formula	symmetry	system	theory	remark	result
In3GaSe3S	Cm	+2% biaxial strain in the (100) plane, other dimensions held	r2SCAN+D3(BJ)	-	hole eff. mass (directional harmonic avg.) 0.240 mₑ; strain energy 6.632 meV/atom; average in-plane stress (tensile positive) 1.924 GPa
α-Ta2C	P-3m1	-3% biaxial strain in the (10-10) plane	DFT (PBEsol)	doubtful	Fermi velocity averaged over the Fermi surface 3.995 10⁵ m/s